DFT results

Within rVV10, Cu2TiSnO6 [Pmm2] (remark: not the ground state) is found to have a density of states within about 0.2 eV of the Fermi energy of 0.134 states/eV per atom, an electron spin polarization in an energy window around EF of -29.63 % and a largest atomic spin magnetic moment of 0.597 μ_B. Within rev-vdW-DF2, Au3Ag2In [P-6m2] is found to have a density of states within about 0.2 eV of the Fermi energy of 0.285 states/eV per atom. Within r2SCAN+SOC, Ta2Nb7 [C2/m] is found to have a density of states within about 0.2 eV of the Fermi energy of 1.400 states/eV per atom. PtCd5 [P-62m] (constrained to the PtAg5 lattice) was studied in LDA+SOC, where its density of states within about 0.2 eV of the Fermi energy equals 0.267 states/eV per atom. Within r2SCAN+rVV10, ordered Ba2CuSb1.5P0.5 [Cm] is found to have a density of states within about 0.2 eV of the Fermi energy of 0.513 states/eV per atom. Within r2SCAN+SOC, AgCuIn [I4mm] (-1.5% biaxial strain in the (100) plane) is found to have a density of states within about 0.2 eV of the Fermi energy of 0.237 states/eV per atom, an average Fermi velocity of 12.27 10⁵ m/s, an E(ε) − E(0) of 0.342 meV/atom and an avg. in-plane stress (+ = tension) of 0.054 GPa. Ba2AuAl7 [P-4m2] was studied in OFR2, where its density of states within about 0.2 eV of the Fermi energy equals 0.351 states/eV per atom. Within rev-vdW-DF2, TiAl [P4/mmm] is found to have a density of states within about 0.2 eV of the Fermi energy of 0.954 states/eV per atom. Ti4Ta4CrMo [P-1] ((001) biaxial strain, ε = -3.6%) was studied in SOGGA11, where its density of states within about 0.2 eV of the Fermi energy equals 1.390 states/eV per atom, its E(ε) − E(0) equals 35.46 meV/atom and its avg. in-plane stress (+ = tension) equals -8.907 GPa. Within DFT-PBEsol, Cd2CoSn [P63/mmc] is found to have a density of states within about 0.2 eV of the Fermi energy of 0.356 states/eV per atom, a modulus of rigidity (Hill average) of 40.19 GPa, a polycrystalline Young's modulus (Hill) of 106.3 GPa, a second-order elastic constant C11 of 168.3 GPa, a second-order elastic constant C12 of 106.5 GPa and a second-order elastic constant C13 of 52.88 GPa. Within DFT (r2SCAN), GaAl3N3As [P3m1] ((0001) biaxial strain, ε = -1.6%) is found to have a density of states within about 0.2 eV of the Fermi energy of 0.145 states/eV per atom and an avg. in-plane stress (+ = tension) of -4.129 GPa. Within TM, Sr3AuN [Pm-3m] is found to have a density of states within about 0.2 eV of the Fermi energy of 0.558 states/eV per atom.